Simulation summary

[r2SCAN+rVV10] Nb(110) whose terrace holds 0.8 F atoms per nm², etch step *NbF4 + *F → NbF5(g) (the Nb is an adatom, and takes F from the terrace), 1.23 nm² surface cell (remark: other bonds change too): Nb-F distance at the transition state (a bond that the reaction forms) = 2.28 Å, Nb-F distance at the transition state (a bond that the reaction breaks, shorter of two) = 3.74 Å, Nb-F distance at the transition state (a bond that the reaction breaks, longer of two) = 4.55 Å, lower bound on the transition state's imaginary frequency = 25 cm-1